When Pb₂ZrSnO₆ (Pm, #6) (+1.5% biaxial strain in the (001) plane) is calculated with GGA-PBEsol, the mean atomic volume is 14.4 A^3/atom.

We ran r2SCAN-L on SrCaPt6Al4 (P6/mmm) and found that its mean atomic volume is 18.2 A^3/atom.

We ran r2SCAN-L on NbIr₂ (Fd3̄m, #227) and found that its mean atomic volume is 16.2 A^3/atom.

When In₂Se₅ (Cc, #9) (-3% uniaxial strain along [100]) is calculated with rev-vdW-DF2, the mean atomic volume is 27.2 A^3/atom.

When SnCd₂S₂Se (I4mm, #107) (+0.75% biaxial strain in the (110) plane) is calculated with GGA-PBEsol, the mean atomic volume is 22.1 A^3/atom.

We ran r²SCAN on Nb₁₀Pb₇ (P3̄1m, #162) (-1.6% biaxial strain in the (0001) plane) and found that its mean atomic volume is 21.0 A^3/atom.

We ran PET-OMat-S (machine-learned potential) on Co₂IrPd (P2₁/m, #11) and found that its mean atomic volume is 13.1 A^3/atom.

We ran DFT-LDA on InPb₂ (I4/mmm, #139) and found that its mean atomic volume is 27.8 A^3/atom.

We ran SevenNet-0 (machine-learned potential) on Si₄CSn₃ (R3m, #160) (at 3 GPa) (remark: doubtful: it relaxed to a cell whose proportions differ from the given one's by over 8%) and found that its mean atomic volume is 21.5 A^3/atom.

When BaBi (P63/mmc) is calculated with vdW-DF-C09, the mean atomic volume is 43.5 A^3/atom.

When La4Y4SnGe3N2 (Amm2) is calculated with MACE-MPA-0 (machine-learned potential), the mean atomic volume is 25.7 A^3/atom.

When Co3P (I-4) is calculated with SevenNet-l3i5 (machine-learned potential), the mean atomic volume is 10.8 A^3/atom.

When WRh₂ (I4/mmm, #139) is calculated with HSE, the mean atomic volume is 14.2 A^3/atom.

When Zr₂VS₄Te₂ (Cm, #8) is calculated with r2SCAN+D3(BJ), the mean atomic volume is 25.0 A^3/atom.

We ran GGA-PBEsol on K₂VI₅Br (I4mm, #107) and found that its mean atomic volume is 35.4 A^3/atom.

When ordered Ba₁.₅Sr₀.₅PbO₄ (Amm2, #38) is calculated with GGA-PBEsol, the mean atomic volume is 17.1 A^3/atom.

When PtTeO (P4/mmm, #123) is calculated with OFR2, the mean atomic volume is 17.1 A^3/atom.

When ordered BaCaZnAs₀.₅P₀.₅Bi (Cm, #8) (at 4.5 GPa) is calculated with PET-OMat-S+D3(BJ) (machine-learned potential), the mean atomic volume is 26.3 A^3/atom.

We ran HISS on ordered AgSn₁.₅Si₀.₅As₃ (P1, #1) and found that its mean atomic volume is 25.7 A^3/atom.

When ordered Si₀.₅Sn₀.₅ (P3m1, #156) is calculated with DFT-LDA, the mean atomic volume is 25.8 A^3/atom.

We ran GGA-PBEsol on β-Nb₂C (P3̄1m, #162) (at 6 GPa) and found that its mean atomic volume is 13.4 A^3/atom.

When Rh3Ni3Cu2Al8 (P4/mmm) is calculated with HSE, the mean atomic volume is 12.7 A^3/atom.

We ran EAM (force field) on FePtAuCu (I4̄m2, #119) and found that its mean atomic volume is 13.4 A^3/atom.

We ran HSE on CoAu₃ (Pm3̄m, #221) (remark: not the ground state) and found that its mean atomic volume is 16.5 A^3/atom.

We ran BEEF-vdW on Fe₅Al₃ (Cmmm, #65) (remark: doubtful) and found that its mean atomic volume is 11.9 A^3/atom.

We ran r2SCAN+rVV10 on Sn₃Br₂I₄ (P3̄m1, #164) (at 4 GPa) and found that its mean atomic volume is 33.2 A^3/atom.

We ran DFT-LDA on PbNbO3 (Pm-3m) and found that its mean atomic volume is 13.0 A^3/atom.

When LaNiCuSi₂ (P4/nmm, #129) (+1.5% biaxial strain in the (001) plane) is calculated with GGA-PBEsol, the mean atomic volume is 16.4 A^3/atom.

We ran r²SCAN on ordered LiGaSe₁.₅S₀.₅ (Fmm2, #42) and found that its mean atomic volume is 20.7 A^3/atom.

We ran EAM (force field) on L11 PtCu (R-3m) (-1% uniaxial strain along [11-20]) and found that its mean atomic volume is 12.8 A^3/atom.

We ran r2SCAN+D3(BJ) on GeI₃ (R3̄, #148) (-1.5% biaxial strain in the (10-10) plane) and found that its mean atomic volume is 41.8 A^3/atom.

We ran rVV10 on ReW₃S₇Te (P3m1, #156) and found that its mean atomic volume is 19.5 A^3/atom.